Computed values

At the GGA-PBE level, InPtZn (Imma, no. 74) shows a density of states within about 0.4 eV of the Fermi level of 0.332 states/eV per atom.